Computed values

Q: What does DFT-LDA give for BaSnO₂S (space group P4/mmm) (at 6 gigapascals) (remark: doubtful)?
A: The density of states within about 0.2 eV of the Fermi level is 0.075 states/eV per atom.